Task: estimate the r2SCAN+rVV10 result for a free-standing (001) film of 10 cation layers cut from rutile (P42/mnm) TiO2 (2×2 cell, with 3 × (O added as a peroxide) on each face per 84 Å² cell) (remark: not checked against measurements; the k-mesh can miss a band edge).
Answer: ionisation energy (mean of both faces) 6.87 eV, electron affinity (mean of both faces) 4.71 eV and calculated band gap (counting any surface states) 2.15 eV

Q: What does r2SCAN+rVV10 give for an unsupported (111) nanosheet comprising 10 cationic layers of orthorhombic Pca21-Hf0.5Zr0.5O2 (polar axis c, Hf and Zr in alternate planes, with 4 H2O taken up on each face and 1 × (H⁺ taken off on the positive face and H⁺ added on the negative face) per 45 Å² cell) (remark: the same calculation in HSE06 missed its lab check; some molecules are loosely bound and turn easily; sensitive to the arrangement of H; the k-mesh can miss a band edge)?
A: The ionisation energy (from the bulk band edge, polarization's positive face) is 5.89 eV and the ionisation energy (from the bulk band edge, polarization's negative face) is 5.04 eV.

Q: What does r2SCAN+rVV10 give for an unsupported (011) nanosheet comprising 6 cationic layers of orthorhombic Pca21-ZrO2 (polar axis c, bare) (remark: not checked against measurements; it may have no barrier to the lower form; only metastable; the k-mesh can miss a band edge)?
A: The ionisation energy (polarization's positive face) is 5.21 eV, the ionisation energy (polarization's negative face) is 6.28 eV, the electron affinity (polarization's positive face) is 1.75 eV, the electron affinity (polarization's negative face) is 2.81 eV and the calculated band gap (counting any surface states) is 3.46 eV.

Task: estimate the one-shot HSE06 on r2SCAN+rVV10 orbitals and geometries result for an unsupported (010) nanosheet comprising 6 cationic layers of orthorhombic Pca21-ZrO2 (polar axis c, 2×1 cell, bare, doped with 1 La for Zr and 1 interstitial H per 54 Å² cell, dopants in the outermost cation layer) (remark: not checked against measurements; the k-mesh can miss a band edge).
Answer: ionisation energy (face near the dopants) 7.08 eV, ionisation energy (far face) 8.77 eV, electron affinity (face near the dopants) 1.88 eV, electron affinity (far face) 3.56 eV and calculated band gap (counting any surface states) 5.21 eV

Task: estimate the HSE06 on r2SCAN+rVV10 geometries result for an unsupported (-111) nanosheet comprising 3 cationic layers of m-HfO2 (P21/c) (with 4 H2O taken up on each face per 44 Å² cell) (remark: this method missed its lab check; some molecules are loosely bound and turn easily; sensitive to the arrangement of H; the k-mesh can miss a band edge).
Answer: ionisation energy (from the bulk band edge, mean of both faces) 6.20 eV

Q: What does r2SCAN+rVV10 give for an unsupported (100) nanosheet comprising 6 cationic layers of orthorhombic Pca21-ZrO2 (polar axis c, 1×2 cell, bare, doped with 1 Ce for Zr per 51 Å² cell, dopants in the second cation layer) (remark: not checked against measurements; the k-mesh can miss a band edge)?
A: The ionisation energy (face near the dopants) is 7.52 eV, the ionisation energy (far face) is 7.58 eV, the electron affinity (face near the dopants) is 5.45 eV, the electron affinity (far face) is 5.51 eV and the calculated band gap (counting any surface states) is 2.07 eV.

Q: What does r2SCAN+rVV10 give for an unsupported (001) nanosheet comprising 6 cationic layers of m-ZrO2 (P21/c) (2×1 cell, bare, doped with 2 Al for Zr and 1 O vacancy per 54 Å² cell, dopants in the outermost cation layer) (remark: not checked against measurements; the k-mesh can miss a band edge)?
A: The ionisation energy (face near the dopants) is 7.78 eV, the ionisation energy (far face) is 7.75 eV, the electron affinity (face near the dopants) is 3.82 eV, the electron affinity (far face) is 3.80 eV and the calculated band gap (counting any surface states) is 3.96 eV.